DFT results

- bare (0001)-oriented ruthenium surface, surface Ru atom (bonded to H and 9 Ru, and to Ge of the adsorbate; 0.1 Å above the adsorbate-free surface's top heavy atom; one of 3 alike) beside reacted GeH4 (split into GeH (on Ru) and 3 × H (on Ru)), areal coverage of 0.99 per square nanometer: r²SCAN+rVV10 (remark: other products may be lower) internuclear distance of the ruthenium-hydrogen bond 1.80 Å, minimum Ru–Ru bond length 2.62 Å, longest Ru–Ru bond 2.79 Å, Ru–Ge(ads) bond length 2.43 Å